When the band of the Mo-Cl stretch of Cl bonded to Mo (one mode per cell) at the reacting site after the step O-MoCl4* + BEt3 → O-MoEtCl3* + BEt2Cl (earlier: MoCl5 binds at O-H and loses Cl as HCl) on α-cristobalite SiO2(101) with 4.9 single silanols per nm² (1.6 nm² cell) is calculated with DFT (PBEsol) (remark: such values missed their lab check in r2SCAN+rVV10; the product may have lower forms; less sure, as it couples to atoms that were held), the band position (harmonic approximation) is 329 cm-1. We ran r²SCAN+rVV10 on the band of the P-H stretch of PH2 bonded to Si (2 modes per cell) at the reacting site after the step PH3(g) → PH2* + H* (at two bonded surface atoms (bare Si and bare Si)) on otherwise H-terminated Si(110) (1.3 nm² per periodic cell) (remark: not checked against measurements; the product may have lower forms) and found that its integrated IR absorption intensity per cell, polarised along the surface normal is 0.5 km/mol. We ran rev-vdW-DF2 on an ordered monolayer of the phosphonic acid C18H39O3P (R-PO(OH)2 → RPO3H* + ½ H2, R = octadecyl) on bare (111)-oriented platinum surface (areal density 5 nm⁻², 1-molecule supercell) (remark: includes a rearrangement of the surface) and found that its number of gauche defects in the tails is 0 per cell, its average number of bonds formed with the substrate is 2 per molecule and its average length of the bonds between the molecule's oxygen and surface platinum is 2.17 Å. When the B-O pair (B_Ga–O_As) in zinc-blende GaAs (F-43m) (charge 0, spin 1/2, about C3v symmetry, nucleus: O with 3 Ga at 1.99 Å, part of the defect, 3.58 Å from the atom with the most spin) is calculated with r²SCAN on HSE06 geometries (remark: this charge is never the stable one), the e²qQ/h for ¹⁷O is 7.41 MHz and the spin-up minus spin-down electron count in the atom's Voronoi cell is 0.029 electrons. When an N atom (bonded to 2 C and As, and to Cu of the surface) of intact adsorbed As(NMe2)3 on bare (111)-oriented copper surface (at a coverage of 1.14/nm²) is calculated with RPBE ΔSCF on r²SCAN+rVV10 geometries (remark: its lab check passed, but had no case like this), the N 1s core-level binding energy (CLBE, Fermi-level reference, aligned to one measured peak) is 398.98 eV. We ran r2SCAN meta-GGA on As on Si's site next to a vacancy of Si in 4H-SiC (P63mc) (on the hexagonal site of Si and the quasi-cubic site of Si, net spin 1 μB at charge -2 and 0 μB at charge -3, in a metastable form at charge -2) (remark: such values missed their lab check) and found that its Franck–Condon shift d_FC in charge state -2, from the geometry of charge state -3 is 0.27 eV, its Huang-Rhys parameter for charge state -2, from the relaxed geometry of charge state -3 is 3.6, its effective harmonic phonon energy of the q = -2 potential energy curve in the -2/-3 configuration coordinate diagram is 64 meV, its Franck–Condon shift d_FC in charge state -3, from the geometry of charge state -2 is 0.35 eV, its Huang-Rhys parameter for charge state -3, from the relaxed geometry of charge state -2 is 4.4 and its effective harmonic phonon energy of the q = -3 potential energy curve in the -2/-3 configuration coordinate diagram is 72 meV. We ran ωB97M-V/SMD//B3LYP-D4 on the second intermediate in the aqueous cleavage of the Si-Si bond of Si(OH)3-SiF3 (a cluster model of silicon) by HF (3 further explicit waters, etchant at 1 mol/L, associative path; at this point: with the bond broken and a new group on the center) and found that its IAO-derived charge of the silicon center is 2.01 e, its leaving-silicon IAO charge is 1.06 e and its Wiberg bond index of the newly formed Si–F bond is 0.63. When the pre-reaction complex of the gas-phase ligand exchange WBr5 + Al(CH3)3 → W(CH3)Br4 + Al(CH3)2Br (total electron spin 1/2) is calculated with r²SCAN-D4//ωB97X-D3(BJ) (remark: not checked against measurements; strong spin-orbit coupling is left out), the 298 K enthalpy referenced to the isolated reactants is -33.7 kJ/mol. When an O atom (neighbours Zn at 1.90 Å (which has 4 O), In at 2.18 Å (5 O), In at 2.22 Å (6 O), In at 2.40 Å (6 O)) in amorphous In-Zn-O with In:Zn = 2:1 (defect-free quenched configuration #7, spectral broadening 1 eV, measured ZnO peak used as the energy calibration standard) is calculated with LAK with a full core hole on r²SCAN geometries (remark: such values missed their lab check; a learned potential made the glass), the E_onset (O K-edge, σ = 0.25 Mb) is 531.54 eV, the O K-edge absorption centroid position in the 528–548 eV window is 538.14 eV, the energy position of peak 1 of 4 in the O K-edge X-ray absorption near-edge structure is 533.2 eV, the photon energy of O K-edge absorption peak 2 of 4 is 535.5 eV, the O K-edge XANES peak position (peak 3 of 4) is 540.0 eV and the O K-edge XANES peak energy (peak 4 of 4) is 544.8 eV. When solid Fe(C6H6O)(CO)3 (C6H6O has SMILES C=c1ccoc1=C) (molecular solid, space group: P2/c, formula units per primitive cell: 4) is calculated with r²SCAN+rVV10//rev-vdW-DF2 (remark: the same calculation in rev-vdW-DF2 missed its lab check on differences between like compounds; melting and decomposition are ignored), the common logarithm of the equilibrium vapor pressure in Pa at -25 °C is -1.5, the common logarithm of the equilibrium vapor pressure in Pa at 25 °C is 1.4, the common logarithm of the equilibrium vapor pressure in Pa at 75 °C is 3.4 and the sublimation temperature at 1 Torr vapor pressure is 314 K. We ran DFT-LDA on perovskite (SrZrO3)_8 containing 4 substitutional Hf at Zr positions (unstressed P-1 structure, one quasi-random configuration, a ≤ b ≤ c in pseudocubic notation) (remark: the same calculation in r2SCAN+rVV10 missed its lab check) and found that its soft phonon frequency for polarization along a is 202 cm-1, its frequency of the soft mode polarized along b is 149 cm-1, its frequency of the soft mode polarized along c is 205 cm-1, its soft-mode fraction of the ionic dielectric constant along a is 0.23, its Δε_soft/ε_ion along b is 0.12 and its Δε_soft/ε_ion along c is 0.12. When the aqueous conversion of [In(C5H7O2)2(H2O)2]⁺ (octahedral, singlet, ligand bound by 4 carbonyl O) to [In(C5H7O2)2(H2O)3]⁺ (capped trigonal prismatic, singlet, ligand bound by 4 carbonyl O) (balanced by liquid water; ligand, in any protonation state: acetylacetonate) is calculated with PBE0-D3(BJ)/SMD//B3LYP-D4 with no outer waters (remark: not checked against measurements), the standard Gibbs energy change (ΔG°, 25 °C) is 25.4 kJ/mol. When a Zn atom (with a share of the trapped electrons; neighbours O at 2.01, 2.05, 2.06 and 2.29 Å; nearest metal Zn at 2.63 Å; 1.67 Å from the defect) at an O vacancy with one H 2.5 Å away (charge -1; as H on metal; the missing O was bonded to 1 In and 3 Zn; the metals nearest to the vacant site are Zn at 1.5 Å, Zn at 1.7 Å, In at 2.1 Å, Zn at 2.1 Å and Zn at 3.1 Å) in amorphous In-Zn-O with In:Zn = 1:3 is calculated with HSE06 ΔSCF on r²SCAN geometries (remark: not checked against measurements; a learned potential made the glass; it may ionize in a larger cell; metals trap two of the electrons, and in HSE06 such forms are almost never as stable as charge +1; without the cell's charged background, about 0.2 eV higher per unit of positive charge), the ΔBE(Zn 2p) relative to the Zn mean in the defect-free film is 0.02 eV. We ran r²SCAN+rVV10 on polar orthorhombic (Pca21) Hf0.75Zr0.25O2 with Gd on 12.5% of the cation sites and compensating vacancies on 3.12% of the O sites (stress-free, one quasi-random Hf21Zr7Gd4O62 cell) and found that its volume per cation is 34.23 Å³ and its d_polar, anion average, referenced to fluorite sites is 0.243 Å. When a Ga atom (bonded to 4 O; 3.18 Å from the defect) at interstitial H (charge -1; as a hydroxyl; nearest metals Ga at 2.5 Å, Ga at 2.6 Å, Ga at 3.1 Å, Ga at 3.1 Å and Ga at 3.2 Å) in amorphous Ga2O3 is calculated with r2SCAN meta-GGA (remark: such values missed their lab check; a learned potential made the glass; metals trap two of the electrons; includes a lasting rearrangement of the glass), the ⁷¹Ga C_Q is 14.2 MHz and the quadrupole asymmetry parameter η is 0.30. We ran HSE06-D3(BJ)//r²SCAN+rVV10 with a CCSD(T) cluster correction on the etch step (*Ge)2(*GeF)GeF + H2O(g) + H2O(g) → (*Ge)2(*GeF)Ge(OH) + HF(g) + H2O(g) (H2O replacing F, with a second H2O as the proton's relay) on Ge(100)-(2×1), with one F on each dimer atom (1.28 nm² cell) (remark: not checked against measurements) and found that its coadsorption energy E_coads of both reactant molecules (negative = bound) is -1.29 eV, its reaction energy ΔE_r (free reactants → free products) is 0.11 eV, its energy change on forming the adsorbed products from the separated reactants is -1.07 eV and its E(both gaseous products desorbed) − E(both adsorbed) is 1.17 eV.